PBEsol on HSE06 geometries gives an Au dopant on an Al site in AlN (charge -1, spin 1/2, about C3v symmetry, nucleus: Al with 4 N at 1.84 to 1.91 Å, 3.09 Å from the atom with the most spin, mean of 3 alike) (remark: the isotropic part lacks core polarization) a ²⁷Al Fermi contact coupling A<sub>iso</sub> of 4.65 MHz and a ²⁷Al anisotropic hyperfine constant b (A∥ = a + 2b) of 0.96 MHz.

PBEsol on HSE06 geometries gives Zn on Al's site next to a vacancy of Al in alpha-Al2O3 in R-3c (charge -2, spin 1, about C1 symmetry, nucleus: Al with 6 O at 1.80 to 2.06 Å, 1.87 Å from the atom with the most spin) (remark: the isotropic part lacks core polarization) a ²⁷Al Fermi contact coupling A<sub>iso</sub> of -7.89 MHz and a ²⁷Al anisotropic hyperfine constant b (A∥ = a + 2b) of 0.37 MHz.